r2SCAN+SOC predicts that SrZnSi (space group P63/mmc) (remark: The undoped crystal's own electrons and holes change the coefficient by 10 μV/K or more up to 10²⁰ per cm³ at 300 K, up to 10²⁰ at 600 K and up to 10²¹ at 900 K, and the second set's often at heavier doping and lower temperature too. Those values, of which some even have their sign reversed, hang on the overlap, and on giving electrons and holes the same relaxation time. r2SCAN can close a real gap. HSE06 gives these bands no gap) has an intrinsic Seebeck coefficient at 300 K of -8 μV K⁻¹ and an intrinsic Seebeck coefficient at 900 K of -7 μV K⁻¹. r2SCAN+SOC gives 2H-MoSeS (space group P6_3mc) (remark: The undoped crystal's own electrons and holes change the coefficient by 10 μV/K or more up to 10¹⁸ per cm³ at 900 K, and the second set's often at heavier doping and lower temperature too. Those values hang on the gap, and on giving electrons and holes the same relaxation time. r2SCAN usually makes a gap too narrow. HSE06 gives these bands a gap of 1.35 eV) a thermopower S (undoped, c direction, 600 K) of -261 μV K⁻¹ and a thermopower S (undoped, c direction, 900 K) of -158 μV K⁻¹. HSE06+SOC gives Bi2Se3 (space group C2/m) a S (undoped, third-best conducting axis, 300 K) of -33 μV K⁻¹. HSE06+SOC predicts that Sr2Cu2ZnO2Se2 (space group I4/mmm) has a Seebeck coefficient along a at zero doping and T = 900 K of -556 μV K⁻¹ and a thermopower S (undoped, c direction, 900 K) of -1101 μV K⁻¹. r2SCAN+SOC gives Cs2CeCl6 (space group P-3m1) (remark: The undoped crystal's own electrons and holes change the coefficient by 10 μV/K or more up to 10¹⁹ per cm³ at 900 K, and the second set's often at heavier doping and lower temperature too. Those values, of which some even have their sign reversed, hang on the gap, and on giving electrons and holes the same relaxation time. r2SCAN usually makes a gap too narrow. HSE06 gives these bands a gap of 3.09 eV; The electrons are so heavy that they may hop rather than move in bands, which the calculation assumes) a thermopower S (undoped, c direction, 900 K) of 1078 μV K⁻¹. HSE06+SOC gives bismuth indium telluride (BiInTe2) (space group R3m) a thermopower S (undoped, c direction, 300 K) of -6 μV K⁻¹ and a thermopower S (undoped, c direction, 600 K) of -5 μV K⁻¹. r2SCAN+SOC gives Sn2As2Te5 (space group P-3m1) (remark: The undoped crystal's own electrons and holes change the coefficient by 10 μV/K or more up to 10¹⁹ per cm³ at 300 K, up to 10²⁰ at 600 K and up to 10²⁰ at 900 K, and the second set's often at heavier doping and lower temperature too. Those values hang on the gap, and on giving electrons and holes the same relaxation time. r2SCAN usually makes a gap too narrow) an intrinsic Seebeck coefficient at 900 K of 42 μV K⁻¹. HSE06+SOC predicts that Sc2O2Se (space group P6_3/mmc) has a Seebeck coefficient along a at zero doping and T = 900 K of 228 μV K⁻¹ and a thermopower S (undoped, c direction, 900 K) of -1020 μV K⁻¹. r2SCAN+SOC gives Ba2GeAs2 (space group P2_1/c) (remark: The undoped crystal's own electrons and holes change the coefficient by 10 μV/K or more up to 10¹⁸ per cm³ at 600 K and up to 10¹⁹ at 900 K, and the second set's often at heavier doping and lower temperature too. Those values, of which some even have their sign reversed, hang on the gap, and on giving electrons and holes the same relaxation time. r2SCAN usually makes a gap too narrow. HSE06 gives these bands a gap of 0.91 eV) a S (undoped, third-best conducting axis, 300 K) of 934 μV K⁻¹. HSE06+SOC predicts that SnCdCu2Te2S2 (space group Fmm2) has a Seebeck coefficient along a at zero doping and T = 300 K of -29 μV K⁻¹, a Seebeck coefficient along a at zero doping and T = 600 K of 8 μV K⁻¹, a Seebeck coefficient along a at zero doping and T = 900 K of 29 μV K⁻¹, an intrinsic b-axis thermopower at 300 K of -810 μV K⁻¹, an intrinsic b-axis thermopower at 600 K of -501 μV K⁻¹ and an intrinsic b-axis thermopower at 900 K of -376 μV K⁻¹. HSE06+SOC predicts that Ba2Mg2Sb3 (space group C2/m) has an undoped Seebeck coefficient along the best-conducting direction at 300 K of 121 μV K⁻¹, a Seebeck coefficient S of the undoped material at 300 K along the axis of second-highest conductivity of -255 μV K⁻¹ and a Seebeck coefficient S of the undoped material at 900 K along the axis of second-highest conductivity of -39 μV K⁻¹. r2SCAN+SOC gives zinc indium gallium oxide (Zn2InGaO5) (space group P6_3/mmc) a Seebeck coefficient along a at zero doping and T = 900 K of -790 μV K⁻¹. HSE06+SOC gives Zr2SeS3 (space group C2/m) an undoped Seebeck coefficient along the best-conducting direction at 600 K of 19 μV K⁻¹. HSE06+SOC gives SnAu2BaSe3S (space group P1) a Seebeck coefficient S of the undoped material at 600 K along the axis of second-highest conductivity of -524 μV K⁻¹ and a S (undoped, third-best conducting axis, 600 K) of -112 μV K⁻¹. r2SCAN+SOC predicts that intermetallic LaCuSn (space group P6_3/mmc) (remark: The undoped crystal's own electrons and holes change the coefficient by 10 μV/K or more up to 10²⁰ per cm³ at 300 K, up to 10²¹ at 600 K and up to 10²¹ at 900 K, and the second set's often at heavier doping and lower temperature too. Those values, of which some even have their sign reversed, hang on the overlap, and on giving electrons and holes the same relaxation time. r2SCAN can close a real gap. HSE06 gives these bands no gap) has a thermopower S (undoped, c direction, 600 K) of 4 μV K⁻¹. HSE06+SOC predicts that copper molybdenum oxide (Cu4Mo5O17) (space group P-1) (remark: The electrons are so heavy that they may hop rather than move in bands, which the calculation assumes) has a S (undoped, third-best conducting axis, 900 K) of 286 μV K⁻¹. r2SCAN+SOC gives C8H7CuO2S (space group Pc) an undoped Seebeck coefficient along the best-conducting direction at 600 K of 841 μV K⁻¹, an undoped Seebeck coefficient along the best-conducting direction at 900 K of 666 μV K⁻¹, a Seebeck coefficient S of the undoped material at 600 K along the axis of second-highest conductivity of -467 μV K⁻¹ and a Seebeck coefficient S of the undoped material at 900 K along the axis of second-highest conductivity of -152 μV K⁻¹. HSE06+SOC gives Sr3Si2As4 (space group C2/c) a S (undoped, third-best conducting axis, 900 K) of 84 μV K⁻¹. r2SCAN+SOC predicts that GeSeS (space group P2_1/c) has an intrinsic Seebeck coefficient at 900 K of -528 μV K⁻¹. HSE06+SOC predicts that cubic RuSe2 has an intrinsic Seebeck coefficient at 900 K of -538 μV K⁻¹. r2SCAN+SOC gives Ba3(BO3)As (space group P63/mmc) an intrinsic Seebeck coefficient at 900 K of 304 μV K⁻¹. HSE06+SOC predicts that LiLaGe2 (space group Pnma) has an intrinsic Seebeck coefficient at 300 K of 4 μV K⁻¹ and an intrinsic Seebeck coefficient at 600 K of 5 μV K⁻¹. r2SCAN+SOC gives SnSb2Te4 (space group R-3m) (remark: The undoped crystal's own electrons and holes change the coefficient by 10 μV/K or more up to 10¹⁸ per cm³ at 300 K, up to 10¹⁹ at 600 K and up to 10²⁰ at 900 K, and the second set's often at heavier doping and lower temperature too. Those values hang on the gap, and on giving electrons and holes the same relaxation time. r2SCAN usually makes a gap too narrow. HSE06 gives these bands a gap of 0.12 eV) a Seebeck coefficient along a at zero doping and T = 300 K of 9 μV K⁻¹, a Seebeck coefficient along a at zero doping and T = 600 K of 62 μV K⁻¹, a Seebeck coefficient along a at zero doping and T = 900 K of 49 μV K⁻¹, a thermopower S (undoped, c direction, 600 K) of 320 μV K⁻¹ and a thermopower S (undoped, c direction, 900 K) of 220 μV K⁻¹. HSE06+SOC gives VAg3Se3S (space group R3m) (remark: The electrons are so heavy that they may hop rather than move in bands, which the calculation assumes) an intrinsic Seebeck coefficient at 900 K of 769 μV K⁻¹. HSE06+SOC gives orthorhombic WSnO4 a Seebeck coefficient along a at zero doping and T = 900 K of -563 μV K⁻¹, an intrinsic b-axis thermopower at 900 K of 1254 μV K⁻¹ and a thermopower S (undoped, c direction, 900 K) of -288 μV K⁻¹. r2SCAN+SOC gives barium palladium fluoride (Ba2PdF6) (space group Cmce) (remark: The holes are so heavy that they may hop rather than move in bands, which the calculation assumes) an intrinsic Seebeck coefficient at 900 K of -64 μV K⁻¹. r2SCAN+SOC predicts that InSiS3 (space group C2/m) has a S (undoped, third-best conducting axis, 900 K) of 131 μV K⁻¹. HSE06+SOC gives intermetallic FeAl3 (space group P4_2/mnm) an intrinsic Seebeck coefficient at 300 K of 367 μV K⁻¹, an intrinsic Seebeck coefficient at 600 K of 251 μV K⁻¹ and an intrinsic Seebeck coefficient at 900 K of 196 μV K⁻¹. r2SCAN+SOC gives AgAl5Te8 (space group P-42m) (remark: The undoped crystal's own electrons and holes change the coefficient by 10 μV/K or more up to 10¹⁸ per cm³ at 900 K, and the second set's often at heavier doping and lower temperature too. Those values hang on the gap, and on giving electrons and holes the same relaxation time. r2SCAN usually makes a gap too narrow. HSE06 gives these bands a gap of 1.63 eV) an intrinsic Seebeck coefficient at 600 K of -269 μV K⁻¹. r2SCAN+SOC predicts that Ba2GeP2 (space group P21/c) (remark: The undoped crystal's own electrons and holes change the coefficient by 10 μV/K or more up to 10¹⁸ per cm³ at 600 K and up to 10¹⁹ at 900 K, and the second set's often at heavier doping and lower temperature too. Those values, of which some even have their sign reversed, hang on the gap, and on giving electrons and holes the same relaxation time. r2SCAN usually makes a gap too narrow. HSE06 gives these bands a gap of 0.94 eV) has a S (undoped, third-best conducting axis, 300 K) of 674 μV K⁻¹. HSE06+SOC predicts that Zn5TeSe4 (space group I-4m2) has an intrinsic Seebeck coefficient at 900 K of -728 μV K⁻¹. HSE06+SOC predicts that SnCdCuAgSe4 (space group I-4) has an intrinsic Seebeck coefficient at 300 K of -719 μV K⁻¹, an intrinsic Seebeck coefficient at 600 K of -360 μV K⁻¹ and an intrinsic Seebeck coefficient at 900 K of -232 μV K⁻¹.